Computed values

formula & symmetry & case & theory & remark & result \\
\hline
CuZnAsBr & R3m & sheet, 2-layer & PBE+D3(BJ) & - & density of states within about 0.2 eV of the Fermi energy 0.249 states/eV per atom \\
ZrWC & P3m1 & - & r²SCAN & - & density of states within about 0.4 eV of the Fermi energy 0.443 states/eV per atom \\
ZrGeO$_{4}$ (zirconium germanate) & Cmmm & (0 1 0)-oriented surface, 10.0 Å thick film & PBEsol & - & surface energy σ 1.3 J/m2 \\
ZrTi$_{2}$N$_{2}$O(1 1 0) & I4mm & 4.4 Å thick film & PET-OMAD-S (machine-learned potential) & - & surface energy σ 1.1 J/m2 \\
Pt2Mo-type VNi$_{2}$(0 0 1) & - & 3.7 Å thick film & LDA & - & mean nearest-neighbour (NN) spacing 2.466 Å; film thickness (nucleus to nucleus) 2.474 Å; min. internuclear distance 2.466 Å \\
spinel MgRh$_{2}$O$_{4}$ & Fd-3m & - & LDA & - & calculated E$_{g}$ 1.1 eV \\
CoPtGeSi(0 1 0) & Pmc2$_{1}$ & 6.0 Å thick film & r²SCAN & - & work function φ 4.6 eV \\
TiSSe & R3m & sheet, 5-layer & PBE+D3(BJ) & doubtful: the gap is so narrow that the bands may be crossed or inverted & calculated E$_{g}$ 0.1 eV \\